DFT results

We ran PBEsol on cubic CuGaSn [F-43m] (on the lattice of NiGaSn) and found that its DOS within ~0.2 eV of E_F is 0.320 states/eV per atom and its avg. Fermi velocity v_F is 11.52 10⁵ m/s.

When monoclinic NiCuAg₃ [Cm] (at 8 GPa) is calculated with PBEsol, the DOS within ~0.2 eV of E_F is 0.411 states/eV per atom.

We ran SCAN on hexagonal TiBiS₂ [P-6m2] (+5.4% shear strain between [11-20] and [0001]) and found that its DOS within ~0.2 eV of E_F is 0.276 states/eV per atom, its avg. Fermi velocity v_F is 7.250 10⁵ m/s, its spin polarisation in the vicinity of the Fermi level is 10.30 % and its max. atomic spin moment m_s is 0.698 μ_B.

We ran TPSS on hexagonal YPdAs [P6₃mc] and found that its DOS within ~0.2 eV of E_F is 0.189 states/eV per atom.

When tetragonal Ti₄C₅ [I4/m] is calculated with r2SCAN+SOC, the DOS within ~0.2 eV of E_F is 0.351 states/eV per atom.

We ran PBEsol on hexagonal Ba₂AgAuAs₂ [P-6m2] and found that its DOS within ~0.2 eV of E_F is 0.060 states/eV per atom, its Hill shear modulus is 33.48 GPa, its polycrystalline Young's modulus (Hill) is 83.80 GPa, its C11 is 124.0 GPa, its C12 is 44.07 GPa and its C13 is 30.39 GPa.

When orthorhombic VMnIrPt [Pmmm] is calculated with r2SCAN (remark: doubtful), the DOS within ~0.2 eV of E_F is 0.832 states/eV per atom, the avg. Fermi velocity v_F is 3.208 10⁵ m/s, the spin polarisation in the vicinity of the Fermi level is -25.32 %, the Hill shear modulus is 111.6 GPa, the polycrystalline Young's modulus (Hill) is 282.7 GPa and the max. atomic spin moment m_s is 3.644 μ_B.

We ran r2SCAN on monoclinic PtGe [C2/m] (at 2 GPa) and found that its DOS within ~0.2 eV of E_F is 0.392 states/eV per atom.

When hexagonal Zr₂N₂Te [P6₃/mmc] (-2% biaxial strain in the (0001) plane) is calculated with rev-vdW-DF2, the DOS within ~0.2 eV of E_F is 0.122 states/eV per atom.

When orthorhombic NbNi₂ [Cmcm] (+1.6% biaxial strain in the (001) plane) is calculated with HSE06, the DOS within ~0.2 eV of E_F is 0.353 states/eV per atom.

When monoclinic Zr₂P₂O [C2/m] (-3% biaxial strain in the (100) plane) is calculated with HSE06, the DOS within ~0.2 eV of E_F is 0.114 states/eV per atom, the strain energy per atom is 25.79 meV atom⁻¹ and the avg. in-plane stress (+ = tension) is -7.760 GPa.

When cubic AuPbSb [F-43m] is calculated with r2SCAN, the DOS within ~0.2 eV of E_F is 0.254 states/eV per atom and the avg. Fermi velocity v_F is 6.922 10⁵ m/s.

We ran TPSS on cubic VRuFe₄ [F-43m] (on the lattice of TaRuFe4) (remark: doubtful) and found that its DOS within ~0.2 eV of E_F is 1.334 states/eV per atom, its spin polarisation in the vicinity of the Fermi level is -23.61 % and its max. atomic spin moment m_s is 2.129 μ_B.

When tetragonal PdNiGe [P4/nmm] (-1% uniaxial strain along [001]) is calculated with r2SCAN+rVV10, the DOS within ~0.2 eV of E_F is 0.156 states/eV per atom, the strain energy per atom is 0.907 meV atom⁻¹ and the tension-positive uniaxial stress is -2.234 GPa.

When orthorhombic Nb₅Al₃ [Cmmm] is calculated with rSCAN, the DOS within ~0.2 eV of E_F is 0.603 states/eV per atom.

When In7Pb2 [P-31m] is calculated with PBEsol (remark: doubtful), the DOS within ~0.2 eV of E_F is 0.463 states/eV per atom.

When Ti2Ga [Immm] is calculated with r2SCAN, the DOS within ~0.2 eV of E_F is 0.600 states/eV per atom, the avg. Fermi velocity v_F is 2.943 10⁵ m/s, the direction-averaged ω_p is 3.243 eV and the ρ × λ (directional average) is 18.85 10⁻¹⁶ Ω m².

We ran PBEsol+SOC on Sc3Co [P63/mmc] (on the lattice of Sc3Sn) (remark: doubtful: the cells may be in different spin or electronic states, so their differences needn't come from the stated change) and found that its DOS within ~0.2 eV of E_F is 1.727 states/eV per atom.

When TaTiMo2P4 [Pmm2] is calculated with HSE06, the DOS within ~0.2 eV of E_F is 0.253 states/eV per atom, the Hill shear modulus is 141.8 GPa, the polycrystalline Young's modulus (Hill) is 348.0 GPa, the ν_H is 0.228, the polycrystalline P-wave velocity is 7.217 km s⁻¹ and the polycrystalline transverse sound velocity is 4.286 km s⁻¹.

When orthorhombic ScSn [Cmcm] is calculated with WC, the DOS within ~0.2 eV of E_F is 0.592 states/eV per atom and the avg. Fermi velocity v_F is 4.234 10⁵ m/s.

When hexagonal AuNiO₂ [P6₃/mmc] is calculated with PBEsol, the DOS within ~0.2 eV of E_F is 0.523 states/eV per atom, the spin polarisation in the vicinity of the Fermi level is 60.38 % and the max. atomic spin moment m_s is 0.696 μ_B.

We ran PBEsol on hexagonal Nb₄AlSiN₂ [P-6m2] and found that its DOS within ~0.2 eV of E_F is 0.377 states/eV per atom, its Hill shear modulus is 95.31 GPa, its polycrystalline Young's modulus (Hill) is 249.0 GPa, its C11 is 290.7 GPa, its C12 is 148.0 GPa and its C13 is 181.4 GPa.

When orthorhombic ordered Sr₀.₅Ba₀.₅Al [Amm2] is calculated with WC, the DOS within ~0.2 eV of E_F is 1.121 states/eV per atom and the avg. Fermi velocity v_F is 2.527 10⁵ m/s.

When tetragonal Ba₅In [P4/mmm] (+1.2% biaxial strain in the (100) plane) is calculated with r2SCAN+SOC, the DOS within ~0.2 eV of E_F is 1.429 states/eV per atom, the strain energy per atom is 1.193 meV atom⁻¹ and the avg. in-plane stress (+ = tension) is 0.293 GPa.

We ran PBEsol on Ru2GaP [P4/mmm] (on the lattice of Ru2AlP) and found that its DOS within ~0.2 eV of E_F is 0.195 states/eV per atom, its avg. Fermi velocity v_F is 7.875 10⁵ m/s, its direction-averaged ω_p is 6.306 eV, its ω_p (basal plane) is 6.730 eV, its free-carrier plasma energy in the c direction is 5.359 eV and its ρ × λ (directional average) is 12.18 10⁻¹⁶ Ω m².

We ran r2SCAN on Hf2ZrRh [P4/mmm] and found that its DOS within ~0.2 eV of E_F is 0.913 states/eV per atom, its direction-averaged ω_p is 4.276 eV, its ω_p (basal plane) is 4.363 eV, its free-carrier plasma energy in the c direction is 4.096 eV, its ρ × λ (directional average) is 11.53 10⁻¹⁶ Ω m² and its ab-plane ρ × λ is 11.48 10⁻¹⁶ Ω m².

We ran HSEsol on tetragonal Ta₂Ge [I4/mmm] (on the lattice of Ta2Sn) and found that its DOS within ~0.2 eV of E_F is 0.310 states/eV per atom and its avg. Fermi velocity v_F is 7.139 10⁵ m/s.

When tetragonal MgPd₂Ga [P4/mmm] is calculated with r2SCAN (remark: doubtful: it relaxed to a cell whose proportions differ from the given one's by over 8%), the DOS within ~0.2 eV of E_F is 0.355 states/eV per atom, the avg. Fermi velocity v_F is 7.844 10⁵ m/s, the Hill shear modulus is 34.13 GPa, the polycrystalline Young's modulus (Hill) is 94.35 GPa, the C11 is 205.7 GPa and the C12 is 69.75 GPa.

We ran rMS-RPBEl on hexagonal NbRu₄Mo [P-6m2] (on the lattice of NbW4Mo) (remark: doubtful: the average over energy may be far from the value at the Fermi level itself, and can even change the other way) and found that its DOS within ~0.2 eV of E_F is 0.542 states/eV per atom.

When Na2ZnSnSTe3 [Cm] is calculated with PBEsol+SOC, the DOS within ~0.2 eV of E_F is 0.083 states/eV per atom.

We ran MGGAC on Fe5Ir [C2/m] and found that its DOS within ~0.2 eV of E_F is 0.477 states/eV per atom, its spin polarisation in the vicinity of the Fermi level is -26.11 % and its max. atomic spin moment m_s is 2.885 μ_B.

When rhombohedral Mo₄Pt [R-3m] is calculated with r2SCAN, the DOS within ~0.2 eV of E_F is 0.765 states/eV per atom.